DFT results

Compound  Space group  Case  Theory  Remark  Result  experiment
ordered Cd0.5Zn0.5O  P3m1  neutral Zn vacancy (site 1 of 2), supercell of 32 atoms  DFT (PBEsol)  doubtful: the moment doesn't fit the electron count, so bands are partly filled on this k-mesh  net spin magnetic moment per cell 1.742 μ_B; maximum local spin moment 0.298 μ_B  -
tin monocarbide  P63mc  neutral Sn vacancy (site 1 of 2), 32-atom supercell, C-rich conditions  DFT (PBEsol)  -  ΔE_f 7.77 eV  -
(0 1 0)-oriented marcasite iron ditelluride surface  -  12.5 Å thick film  DFT (PBE)  doubtful  ⟨d_NN⟩ 2.509 angstrom; geometric slab thickness excluding atomic radii 11.31 angstrom; minimum interatomic distance 2.426 angstrom  -
(11-20)-oriented HgZnSeTe surface  P3m1  6.4 Å thick film  r2SCAN meta-GGA  -  ionization potential (IP) 5.62 eV  -
(0 1 0)-oriented Cu3Al surface  P21/m  8.1 Å thick film  r2SCAN meta-GGA  -  workfunction 4.41 eV  -
Pb2LaNbS6  Pmm2  -  DFT (PBEsol)  doubtful: the gap is so narrow that the bands may be inverted  CBM effective mass 0.38 m₀  -
SnSSe  Cm  2D sheet, 1L  PBE+D3  -  calculated smallest direct gap 0.946 eV  -
(0 0 1)-oriented orthorhombic platinum monosilicide surface  -  8.9 Å thick film  DFT (PBE)  -  density of states N(E) averaged over approximately E_F ± 0.2 eV 0.381 states/eV per atom  -
(1 1 0)-oriented bcc wolfram surface  -  4.5 Å thick film  LDA+SOC  -  calculated bandgap 0.00 eV  bulk W (Im-3m): band gap 0 eV (a metal, no gap)
face-centered cubic nickel  -  -  r2SCAN meta-GGA  -  total magnetic moment per atom 0.73 Bohr magnetons per atom  saturation moment per atom 0.6 μB (fcc)
YInN2  Cmmm  C substituting for N (site 3 of 4), C doping level: 6.25%  DFT-LDA  -  net spin magnetic moment per cell 0.931 μ_B; maximum local spin moment 0.273 μ_B  -
Li2AgCl3  Immm  (010) surface, 13.1 Å film  r2SCAN meta-GGA  -  ionization potential (IP) 5.81 eV  -